{"compound": "hexagonal SnGe", "space_group": "P63/mmc", "system": "(0001) facet, 14.1 Å film, hydrogen-capped", "method": "r2SCAN", "E_vac − E_VBM [eV]": 4.54}
{"compound": "hexagonal yttrium selenide fluoride (YSeF)", "space_group": "P63/mmc", "system": "(11-20) facet, 3.9 Å film", "method": "HISS", "E_vac − E_VBM [eV]": 7.46}
{"compound": "tetragonal Li4IrO4", "space_group": "I4/m", "system": "(101) facet, 9.8 Å film", "method": "r²SCAN+D3(BJ)-ATM", "remark": "not the ground state", "E_vac − E_VBM [eV]": 4.43}
{"compound": "rhombohedral MgSnGe2O6", "space_group": "R3", "system": "atomically thin sheet, 1 layer", "method": "vdW-DF2", "remark": "doubtful", "E_vac − E_VBM [eV]": 6.09}